Simulation summary

bilayer of PtSSe (Se-Pt-S from the bottom) on GaS in AbbA AbC stacking, sites lettered from the bottom, anions in capitals, strained to a common lattice
functional: HSE06-D3(BJ) on r2SCAN+rVV10 geometries
remark: not checked against measurements; sensitive to the layer spacing, which this method didn't relax
stacking energy relative to AbbA BcA: 112.17 meV per unit cell